{"formula": "Pd₆ZnAl₅", "sg": "Immm, #71", "xc": "DFT-r2SCAN", "ε2 at 0.5 eV excluding the intraband (Drude) term": 14, "ε2 at 0.75 eV excluding the intraband (Drude) term": 3.8, "ε2 at 1 eV excluding the intraband (Drude) term": 1.7, "ε2 at 1.25 eV excluding the intraband (Drude) term": 0.99, "ε2 at 1.5 eV excluding the intraband (Drude) term": 0.68, "ε2 at 2 eV excluding the intraband (Drude) term": 1.1}
{"formula": "Y₂MgPt₃Ga₄", "sg": "P4̄m2, #115", "xc": "DFT-r2SCAN", "ε2 at 3 eV excluding the intraband (Drude) term": 8.9, "ε2 at 5 eV excluding the intraband (Drude) term": 7.6}
{"formula": "Ba₃PdIn₃Sn₂", "sg": "P6̄2m, #189", "xc": "DFT-r2SCAN", "ε2 at 0.5 eV excluding the intraband (Drude) term": 19, "ε2 at 0.75 eV excluding the intraband (Drude) term": 38, "ε2 at 1 eV excluding the intraband (Drude) term": 27, "ε2 at 1.25 eV excluding the intraband (Drude) term": 29, "ε2 at 1.5 eV excluding the intraband (Drude) term": 32, "ε2 at 2 eV excluding the intraband (Drude) term": 16}
{"formula": "HfPd₆Ga", "sg": "P4/mmm, #123", "xc": "DFT-r2SCAN", "ε2 at 0.5 eV excluding the intraband (Drude) term": 16, "ε2 at 0.75 eV excluding the intraband (Drude) term": 21, "ε2 at 1 eV excluding the intraband (Drude) term": 24, "ε2 at 1.25 eV excluding the intraband (Drude) term": 26, "ε2 at 1.5 eV excluding the intraband (Drude) term": 30, "ε2 at 2 eV excluding the intraband (Drude) term": 33}
{"formula": "Sc₅Pd₄Cu", "sg": "P4/mmm, #123", "xc": "DFT-r2SCAN", "ε2 at 0.5 eV excluding the intraband (Drude) term": 28, "ε2 at 0.75 eV excluding the intraband (Drude) term": 15, "ε2 at 1 eV excluding the intraband (Drude) term": 19, "ε2 at 1.25 eV excluding the intraband (Drude) term": 11, "ε2 at 1.5 eV excluding the intraband (Drude) term": 6.9, "ε2 at 2 eV excluding the intraband (Drude) term": 4.9}
{"formula": "V₆GaSn", "sg": "Pm3̄, #200", "xc": "DFT-r2SCAN", "ε2 at 0.5 eV excluding the intraband (Drude) term": 56, "ε2 at 0.75 eV excluding the intraband (Drude) term": 53, "ε2 at 1 eV excluding the intraband (Drude) term": 39, "ε2 at 1.25 eV excluding the intraband (Drude) term": 35, "ε2 at 1.5 eV excluding the intraband (Drude) term": 28, "ε2 at 2 eV excluding the intraband (Drude) term": 28}
{"formula": "MgNi2Zn", "sg": "Fm-3m", "xc": "DFT-r2SCAN", "ε2 at 3 eV excluding the intraband (Drude) term": 8.1, "ε2 at 5 eV excluding the intraband (Drude) term": 5.5}
{"formula": "RbLuCuTe3", "sg": "Cmcm", "xc": "r²SCAN+rVV10", "ε2 at 0.5 eV excluding the intraband (Drude) term": 16, "ε2 at 0.75 eV excluding the intraband (Drude) term": 12, "ε2 at 1 eV excluding the intraband (Drude) term": 3.7, "ε2 at 1.25 eV excluding the intraband (Drude) term": 2.7, "ε2 at 1.5 eV excluding the intraband (Drude) term": 1.8, "ε2 at 2 eV excluding the intraband (Drude) term": 1.1}
{"formula": "Zr₂Fe₁₂P₇", "sg": "P6̄, #174", "xc": "DFT-r2SCAN", "ε2 at 0.5 eV excluding the intraband (Drude) term": 32, "ε2 at 0.75 eV excluding the intraband (Drude) term": 31, "ε2 at 1 eV excluding the intraband (Drude) term": 34, "ε2 at 1.25 eV excluding the intraband (Drude) term": 32, "ε2 at 1.5 eV excluding the intraband (Drude) term": 28, "ε2 at 2 eV excluding the intraband (Drude) term": 25}
{"formula": "ZnGa6Al12", "sg": "R-3", "xc": "DFT-r2SCAN", "ε2 at 3 eV excluding the intraband (Drude) term": 8.6, "ε2 at 5 eV excluding the intraband (Drude) term": 1.7}
{"formula": "Nb₄CoGa", "sg": "P4/mcc, #124", "xc": "DFT-r2SCAN", "ε2 at 0.5 eV excluding the intraband (Drude) term": 78, "ε2 at 0.75 eV excluding the intraband (Drude) term": 59, "ε2 at 1 eV excluding the intraband (Drude) term": 50, "ε2 at 1.25 eV excluding the intraband (Drude) term": 37, "ε2 at 1.5 eV excluding the intraband (Drude) term": 33, "ε2 at 2 eV excluding the intraband (Drude) term": 30}
{"formula": "SrNi₂Zn", "sg": "R3m, #160", "xc": "DFT-r2SCAN", "ε2 at 3 eV excluding the intraband (Drude) term": 9.1, "ε2 at 5 eV excluding the intraband (Drude) term": 2.6}
{"formula": "Mg₄Au₃Bi", "sg": "R3̄m, #166", "xc": "DFT-r2SCAN", "ε2 at 3 eV excluding the intraband (Drude) term": 7.3, "ε2 at 5 eV excluding the intraband (Drude) term": 3.8}
{"formula": "Ba2Pd3InGa4", "sg": "P-4m2", "xc": "DFT-r2SCAN", "ε2 at 0.5 eV excluding the intraband (Drude) term": 92, "ε2 at 0.75 eV excluding the intraband (Drude) term": 49, "ε2 at 1 eV excluding the intraband (Drude) term": 37, "ε2 at 1.25 eV excluding the intraband (Drude) term": 25, "ε2 at 1.5 eV excluding the intraband (Drude) term": 21, "ε2 at 2 eV excluding the intraband (Drude) term": 15}
{"formula": "In₂Sn", "sg": "Fm3̄m, #225", "xc": "DFT-r2SCAN", "ε2 at 3 eV excluding the intraband (Drude) term": 11, "ε2 at 5 eV excluding the intraband (Drude) term": 2.2}
{"formula": "V₂PdGa", "sg": "P4/mmm, #123", "xc": "DFT-r2SCAN", "ε2 at 3 eV excluding the intraband (Drude) term": 19, "ε2 at 5 eV excluding the intraband (Drude) term": 8.8}